According to r2SCAN+D3(BJ), a substitutional Te impurity at the Mg site (TeMg) in zinc-blende MgSe (1 out of 27) has a computed largest energy gap near the Fermi level of 1.452 eV and a computed energy separation between the highest filled and lowest empty states of 1.452 eV. In experiments on undoped MgSe (zinc blende, F-43m), the band gap is 4.05 eV (300 K).
According to HSE06, a substitutional Bi impurity at the Te site (BiTe) (next to 2 Sb and 1 Y) in K2YSbTe4 [P2/m] (1 out of 16) has a computed largest energy gap near the Fermi level of 1.295 eV, a computed energy separation between the highest filled and lowest empty states of 0.000 eV, a total magnetic moment per cell of 1 μB and a largest local spin magnetic moment μ_spin of 0.142 μB.
According to r2SCAN+D4, Zn7S3Te4 [Imm2] has a computed largest energy gap near the Fermi level of 1.156 eV and a computed energy separation between the highest filled and lowest empty states of 1.156 eV.
At the HSE06 level, a neutral Si-on-Ge antisite (site 14 of 15) in Ge15Si [Cm] (64-atom cell) shows a computed largest energy gap near the Fermi level of 0.668 eV and a computed energy separation between the highest filled and lowest empty states of 0.668 eV.